Calculated properties

r2SCAN run on AuPt4 in R-3m finished: lattice constant a = 2.790 Å, lattice constant c = 34.92 Å, density = 20.68 g/cm³, mean distance to the nearest neighbour = 2.790 Å
r2SCAN+D3(BJ) run on ordered PtSe1.5Te0.5 in P3m1 finished: lattice constant a = 3.820 Å, lattice constant c = 10.29 Å, density = 9.635 g/cm³, mean distance to the nearest neighbour = 2.559 Å
HSE06 run on CuCd2GaSe4 in I-4 finished: lattice constant a = 5.900 Å, lattice constant c = 11.66 Å, density = 5.516 g/cm³, mean distance to the nearest neighbour = 2.490 Å, shortest distance from Ga to its first shell of neighbours = 2.431 Å, longest distance from Ga to its first shell of neighbours = 2.431 Å
r2SCAN run on WC-type molybdenum phosphide, +2% biaxial strain parallel to (11-20) finished: lattice constant a = 3.274 Å, lattice constant c = 3.243 Å, density = 7.125 g/cm³, mean distance to the nearest neighbour = 2.472 Å, shortest distance from P to its first shell of neighbours = 2.472 Å, longest distance from P to its first shell of neighbours = 2.491 Å [observed: unstrained MoP (hP2, P-6m2): a = 3.23 Å; unstrained MoP (hexagonal, P-6m2): density 7.34 g/cm³ (298 K)]
r2SCAN run on Nb6CN5 in P-31m finished: lattice constant a = 5.181 Å, lattice constant c = 5.535 Å, density = 8.251 g/cm³, mean distance to the nearest neighbour = 2.209 Å
r2SCAN run on SnCdCu2SSe3 in Cm finished: lattice constant a = 8.171 Å, lattice constant b = 8.183 Å, lattice constant c = 6.965 Å, density = 5.501 g/cm³, mean distance to the nearest neighbour = 2.396 Å, β of the conventional cell = 125.6 °
r2SCAN run on Al5GaN5P in R3 finished: lattice constant a = 5.616 Å, lattice constant c = 15.72 Å, density = 3.546 g/cm³, mean distance to the nearest neighbour = 1.941 Å
r2SCAN run on 8H-silicon carbide, uniaxial [1-100] strain of +1.5% finished: lattice constant a = 3.111 Å, lattice constant c = 20.11 Å, density = 3.187 g/cm³, mean distance to the nearest neighbour = 1.889 Å, shortest distance from Si to its first shell of neighbours = 1.888 Å, longest distance from Si to its first shell of neighbours = 1.904 Å [observed: unstrained SiC (8H, P63mc): a = 3.079, c = 20.147 Å (300 K); unstrained SiC (moissanite (hexagonal), P63mc): density 3.2 g/cm³]
HSE06 run on RbMgAuS2 in Cmme finished: lattice constant a = 6.424 Å, lattice constant b = 13.97 Å, lattice constant c = 5.890 Å, density = 4.659 g/cm³, mean distance to the nearest neighbour = 2.574 Å
r2SCAN+D3(BJ) run on Sn3S4Se2 in C2/m finished: lattice constant a = 13.84 Å, lattice constant b = 3.717 Å, lattice constant c = 8.815 Å, density = 4.882 g/cm³, mean distance to the nearest neighbour = 2.591 Å, β of the conventional cell = 105.6 °
r2SCAN+D3(BJ) run on AlIn3Se8 in Cm finished: lattice constant a = 22.47 Å, lattice constant b = 3.835 Å, lattice constant c = 7.155 Å, density = 5.511 g/cm³, mean distance to the nearest neighbour = 2.515 Å, β of the conventional cell = 101.3 °
PBEsol run on CuCs3F6 in P-1, P = 4 GPa finished: lattice constant a = 6.222 Å, lattice constant b = 6.262 Å, lattice constant c = 6.429 Å, density = 5.224 g/cm³, mean distance to the nearest neighbour = 2.176 Å
r2SCAN run on MgSrC2O6 in R-3, -1% biaxial strain parallel to (0001) finished: lattice constant a = 4.863 Å, lattice constant c = 16.66 Å, density = 3.387 g/cm³, mean distance to the nearest neighbour = 1.487 Å, shortest distance from Sr to its first shell of neighbours = 2.541 Å, longest distance from Sr to its first shell of neighbours = 2.541 Å
r2SCAN run on MoW2Ta3 in Cmm2 finished: lattice constant a = 3.219 Å, lattice constant b = 4.623 Å, lattice constant c = 13.54 Å, density = 16.59 g/cm³, mean distance to the nearest neighbour = 2.736 Å
r2SCAN+D3(BJ) run on Sn2S3Te in P-3m1, +1% biaxial strain in the (0001) plane finished: lattice constant a = 7.613 Å, lattice constant c = 6.204 Å, density = 4.918 g/cm³, mean distance to the nearest neighbour = 2.655 Å, shortest distance from S to its first shell of neighbours = 2.611 Å, longest distance from S to its first shell of neighbours = 2.613 Å
r2SCAN run on CoGe2 in Cmce finished: lattice constant a = 10.79 Å, lattice constant b = 5.603 Å, lattice constant c = 5.606 Å, density = 8.003 g/cm³, mean distance to the nearest neighbour = 2.447 Å, shortest distance from Ge to its first shell of neighbours = 2.441 Å [observed: CoGe2 (face-centered orthorhombic): density 7.5 g/cm³]
r2SCAN run on ordered Sn0.125Si0.875 in I-42m, P = 2 GPa finished: lattice constant a = 5.537 Å, lattice constant c = 11.05 Å, density = 3.091 g/cm³, mean distance to the nearest neighbour = 2.365 Å, shortest distance from Sn to its first shell of neighbours = 2.543 Å, longest distance from Sn to its first shell of neighbours = 2.543 Å
HSE06 run on ordered AgGaS1.5Te0.5 in C2, +1.5% biaxial strain parallel to (001) finished: lattice constant a = 12.36 Å, lattice constant b = 5.923 Å, lattice constant c = 5.963 Å, density = 4.974 g/cm³, mean distance to the nearest neighbour = 2.414 Å, shortest distance from Te to its first shell of neighbours = 2.595 Å
PBEsol run on MnTe (manganese telluride) in Cmc2_1, +1.2% biaxial strain parallel to (100) finished: lattice constant a = 4.318 Å, lattice constant b = 7.461 Å, lattice constant c = 7.271 Å, density = 5.176 g/cm³, mean distance to the nearest neighbour = 2.662 Å, shortest distance from Te to its first shell of neighbours = 2.662 Å [observed: unstrained MnTe (hexagonal, P63/mmc): density 6 g/cm³ (298 K)]
HSE06 run on Ga2AgNaTe4 in I-4, -1.5% biaxial strain parallel to (001) finished: lattice constant a = 6.558 Å, lattice constant c = 12.04 Å, density = 5.009 g/cm³, mean distance to the nearest neighbour = 2.699 Å, shortest distance from Te to its first shell of neighbours = 2.627 Å, longest distance from Te to its first shell of neighbours = 2.975 Å
PBEsol run on SnLa3O in Imm2 finished: lattice constant a = 4.312 Å, lattice constant b = 5.151 Å, lattice constant c = 12.12 Å, density = 6.804 g/cm³, mean distance to the nearest neighbour = 2.601 Å
r2SCAN run on ordered Sn0.5Ge0.5 in P-6m2 finished: lattice constant a = 4.316 Å, lattice constant c = 7.138 Å, density = 5.519 g/cm³, mean distance to the nearest neighbour = 2.566 Å, mean distance from Ge to its 4 nearest neighbours = 2.608 Å
r2SCAN+rVV10 run on PdPtSe4 in P2_1/c finished: lattice constant a = 5.735 Å, lattice constant b = 5.875 Å, lattice constant c = 8.001 Å, density = 7.607 g/cm³, mean distance to the nearest neighbour = 2.414 Å, β of the conventional cell = 90.81 °
HSE06 run on cuprite (cuprous oxide) finished: lattice constant a = 4.281 Å, density = 6.055 g/cm³, mean distance to the nearest neighbour = 1.854 Å [observed: a = 4.27 Å (cuprite), density 5.91 g/cm³ (cuprite)]